| compound | case | theory | remark | net spin moment of the cell at charge 0 [μB] | shortest bond length of the Br atom, to Si, charge state 0 [Å] | IAO-based partial atomic charge on Br at total charge 0 [e] |
|---|---|---|---|---|---|---|
| a Si dangling bond (backed by three C) with added Br near the interface of nitrided SiO2 on the polar faces of 4H-SiC | 0.7 Å into the 4H-SiC from interface 1, the Si face, (0001), of 4H-SiC against nitrided SiO2 | HSE06 | one site in one model; its depth differs with its charge | 0.00 | 2.201 | -0.17 |